Calculated properties

Q: What does DFT (LDA) give for tetragonal Mg₂CuO₂Cl₂ (I4/mmm, No. 139) (remark: doubtful: it relaxed to a cell whose proportions differ from the given one's by over 8%)?
A: The energy of formation is -1.75 eV/atom.

Task: estimate the DFT (r2SCAN) result for Ga2AlAsSb2 (Imm2) (-1% biaxial strain in the (001) plane).
Answer: longest distance from Ga to its first shell of neighbours 2.622 Å and strain normal to the (001) plane 0.903 %

Q: What does DFT (PBE) give for tetragonal MgMnTe₂ (P4̄m2, No. 115)?
A: The calculated band gap is 1.74 eV.

Task: estimate the PBE0 result for a 2D slab of Fe₂SSe (uniaxial ε = +1.5% along the shortest lattice translation) (remark: doubtful: the k-mesh, or the interpolation on it, may be too coarse).
Answer: work function 4.70 eV

Q: What does DFT (r2SCAN) give for Co₂AlO₄ spinel?
A: The energy of formation is -1.91 eV/atom.

Q: What does PBEsol+SOC give for tetragonal Ca₂LaCP (P4mm, No. 99) (external pressure of 4 GPa)?
A: The density of states within about 0.2 eV of the Fermi level is 0.290 states/eV per atom.

Q: What does DFT (LDA) give for bct C (I4/mmm, No. 139)?
A: The bulk modulus is 434 GPa.
As measured, C (diamond, Fd-3m) has a bulk modulus of 442 GPa.

Q: What does r2SCAN+D3(BJ) give for tetragonal PbF₄ (I4/mmm, No. 139) (external pressure of 2 GPa)?
A: The mean electron mass is 0.60 m_e.